Simulation summary

[r2SCAN meta-GGA] HfWO4 in P-1: calculated lowest direct bandgap = 1.03 eV
[HSE06 hybrid DFT] Li5TlCl8 in Cmmm: calculated lowest direct bandgap = 3.68 eV
[r2SCAN+U] Ba3Mo2O8 in C2: calculated lowest direct bandgap = 1.60 eV
[r2SCAN meta-GGA] perovskite KMgF3: calculated lowest direct bandgap = 8.61 eV
[HSE06 hybrid DFT] La3BeCrS7 in P63: calculated lowest direct bandgap = 2.18 eV
[HSE06 hybrid DFT] Cu2CdGeTe2S2 in C2: calculated lowest direct bandgap = 1.13 eV, volumetric mass density = 5.42 g cm⁻³, formation energy with respect to competing phases = 30 meV atom⁻¹
[HSE06 hybrid DFT] α-SnS in Pnma: calculated lowest direct bandgap = 1.36 eV [measured: smallest direct gap = 1.3 eV (orthorhombic)]
[HSE06 hybrid DFT] Cd3Te2Se in Cc: calculated lowest direct bandgap = 1.40 eV, volumetric mass density = 5.61 g cm⁻³, formation energy with respect to competing phases = 9 meV atom⁻¹